Calculated properties

According to HSE06 with spin-orbit coupling, ordered Sn0.25Ge0.75 (space group P-4m2, No. 115) has a momentum-space separation Δk of the Weyl nodes nearest the Fermi energy from HSE06 of 0.00 Å⁻¹ and a log₁₀ of the HSE06 free-electron density n (cm⁻³) at 300 K of 18.7.

At the HSE06 with spin-orbit coupling level, PbSe2 (space group I4/mcm) shows a momentum-space separation Δk of the Weyl nodes nearest the Fermi energy from HSE06 of 0.00 Å⁻¹ and a log₁₀ of the HSE06 free-electron density n (cm⁻³) at 300 K of 18.4.

According to HSE06 with spin-orbit coupling, SnHgAs2 (space group I-42d, No. 122) has a momentum-space separation Δk of the Weyl nodes nearest the Fermi energy from HSE06 of 0.00 Å⁻¹ and a log₁₀ of the HSE06 free-electron density n (cm⁻³) at 300 K of 18.1.